ωB97M-V/SMD//B3LYP-D4 with no outer waters and a literature proton hydration energy run on the aqueous half-reaction [NiF(H2O)5]²⁺ + e⁻ ⇌ [NiF(H2O)5]⁺ (remark: this method missed its lab check; the method's mean absolute error on like measurements is 0.49 V) finished: standard reduction potential on the SHE scale = 3.20 V
TASK run on interstitial hydrogen near the interface between amorphous Al₂O₃ and the underlying amorphous Si₃N₄, within amorphous Si₃N₄, 2.3 Å off interface 2, attached to 1 N in charge state q = +1, to 1 Al and 1 Si in charge state q = -1 (remark: one site in one model; one charge is only metastable; the H stays a proton, with its electrons on the stack's own atoms; its depth differs with its charge; the same calculation in HSE06 missed its lab check) finished: thermodynamic charge-state transition energy (0/-1) measured from the valence band top of amorphous Si₃N₄ = -0.70 eV
r2SCAN meta-GGA run on wurtzite gallium nitride, zinc-vacancy pair (Zn_Ga–Va_N), spin magnetic moments of 0 and 1 μB in charge states +2 and +1, respectively (remark: one charge is never the lowest (negative U); this method missed its lab check) finished: double donor level (2+/+) above E_v = 0.38 eV, double donor level (2+/+) below E_c = 1.98 eV
HSE06 hybrid DFT run on rhombohedral bismuth(III) selenide (R-3m), interstitial platinum finished: nearest-neighbour distance d_NN of Pt (neighbour: Se), charge +4 = 2.54 Å, nearest-neighbour distance d_NN of Pt (neighbour: Se), charge +2 = 2.52 Å, nearest-neighbour distance d_NN of Pt (neighbour: Se), charge 0 = 2.38 Å
PBEsol on HSE06 geometries run on monoclinic hafnia (P2₁/c), niobium-vacancy pair (Nb_Hf–Va_O), charge -1, spin 1, on the O site with 4 Hf at a mean 2.20 Å, about C1 symmetry, nucleus: Hf with 6 O at 2.00 to 2.27 Å, 3.28 Å from the atom with the most spin finished: spin density integrated over the atom's Voronoi cell = 0.012 electrons
HSE06+D3(BJ) run on interstitial O near the interface of amorphous Al2O3 on monolayer MoS2, 5.5 Å into the amorphous Al2O3 from interface 1, bonded to 2 Al + 1 O at charge +1, bonded to 3 Al at charge -2 (remark: one site in one model) finished: total spin magnetic moment (q = 0) = 0.00 μB, shortest bond distance from the O atom, to a neighboring O, charge state 0 = 1.425 Å, intrinsic atomic orbital charge, O atom, q = 0 = -0.42 e
CCSD(T)//ωB97X-D3(BJ) run on protonolysis channel of the gas-phase InF₃ + CH₃C(O)OH reaction leading to In(CH₃C(O)O)F₂ + HF finished: ΔH of reaction at 298 K = -81.6 kJ mol⁻¹
LAK with a full core hole on r²SCAN geometries run on amorphous phase of In-Ga-Zn-O with 2:3:1 cation stoichiometry, O atom (of a hydroxyl; neighbours Ga at 1.97 Å (which has 5 O), Ga at 1.97 Å (5 O); H at 0.974 Å; 0.97 Å from the defect) at interstitial H (charge +1; as a hydroxyl; nearest metals Ga at 2.4 Å, Ga at 2.5 Å, Ga at 2.9 Å, Ga at 2.9 Å and In at 3.4 Å), broadening = 1 eV, energy calibrated to expt. ZnO peak (remark: not checked against measurements; a learned potential made the glass) finished: O K-edge σ_abs at peak 1 of 2 = 1.70 Mb, O K-edge XANES peak height (absolute cross section, 2nd of 2 peaks) = 0.74 Mb
r²SCAN+rVV10 run on adsorbed Ti monomer on Mo(110) stretched biaxially by 3% finished: nearest-neighbour distance to Mo at the preferred adsorption site = 2.52 Å, h_ad at the global-minimum site (zero at the clean surface's outermost atom) = 1.92 Å, Bader charge in the ground-state adsorption site = 0.72 e, absolute Hirshfeld spin moment of the adatom at its most stable site = 1.16 μB
PBEsol on HSE06 geometries run on zircon (ZrSiO₄), yttrium-yttrium pair (Y_Zr–Y_Zr), charge -1, spin 1/2, about Cs symmetry, nucleus: O with 1 Si at 1.61 Å, 1 Y at 2.23 Å and 1 Zr at 2.23 Å, 2.97 Å from the atom with the most spin, mean of 2 alike (remark: the sign means little, as η is near 1) finished: ¹⁷O quadrupole coupling constant = -2.20 MHz
HSE06 hybrid DFT run on α-aluminum oxide (R-3c), gallium-zinc pair (Ga_Al–Zn_Al), charge 0, spin 1/2, about C1 symmetry, nucleus: Al with 6 O at 1.83 to 1.98 Å, 1.88 Å from the atom with the most spin (remark: HSE06, which gave the structure, may spread the hole too far; the isotropic part lacks core polarization) finished: ²⁷Al isotropic hyperfine coupling constant = -21.9 MHz, axial part b of the aluminum-27 hyperfine interaction (A∥ = A_iso + 2b) = 1.17 MHz
PBEsol at r²SCAN's lattice run on zinc-blende GaAs (F-43m), N on As's site next to S on As's site, charge +1, Cs symmetry, local vibrational mode: the 3rd highest of 3 (remark: the cell may be too small) finished: harmonic frequency calculated in the 64-atom host supercell with one k-point = 420 cm-1
r2SCAN meta-GGA run on reduced-density amorphous InGaZnO₄ (ρ = 4.75 g cm⁻³), O atom (bonded to 1 In, 1 Ga and 1 Zn; to 1 In, 1 Ga and 2 Zn without the defect; 1.49 Å from the defect) at an O vacancy with one H 4.3 Å away (charge +1; as H on metal; the missing O was bonded to 2 In and 1 Ga; the metals nearest to the vacant site are Ga at 1.9 Å, In at 2.4 Å, In at 2.9 Å, Zn at 3.3 Å and Zn at 4.0 Å) (remark: such values missed their lab check; a learned potential made the glass) finished: C_Q(¹⁷O) = 4.80 MHz, quadrupole asymmetry parameter η = 0.77
DFT (PBEsol) run on polar orthorhombic (Pca21) ZrO2 with Ge on 6.25% of the cation sites and Ti on 6.25% of the cation sites, stress-free, one quasi-random Zr28Ge2Ti2O64 cell, uniform polarization reversal with the polar and spacer layers swapping roles (remark: not checked against measurements; the polar phase is strongly distorted) finished: polarization reversal barrier = 11.5 meV per formula unit, total energy change on polarization reversal with the dopant configuration frozen = -2.2 meV per formula unit, P_s along c (ΔP/2) = 40.5 μC/cm²
PBEsol on rescaled r²SCAN geometries run on Pt (platinum) (Fm-3m), Ar–vacancy complex, Ar at a site neighboring 12 Pt (remark: not checked against measurements; run without spin, though r2SCAN would give the crystal moments; the small cell strains the interstitial, raising its energy) finished: binding energy E_b between the vacancy and the Ar interstitial (zero-point vibrations omitted, positive if binding is favourable) = 6.24 eV, Ar–vacancy binding energy (relative to interstitial Ar, positive for attraction, with r2SCAN ZPE correction) = 6.23 eV
PBEsol ΔSCF on r²SCAN+rVV10 geometries run on clean NiAl(110), surface Al atom (bonded to 6 Ni and 2 Al, and to O of the adsorbate; 0.2 Å above the adsorbate-free surface's top heavy atom) beside intact adsorbed WOCl4, surface concentration Γ = 1.08 nm⁻² (remark: its lab check passed, but had no case like this; partly dissociated, with a bond stretched by over 18%; its calibration, in a metal, may not carry over) finished: Al 2p3/2 core-level binding energy relative to E_F (calibrated against one experimental peak) = 72.89 eV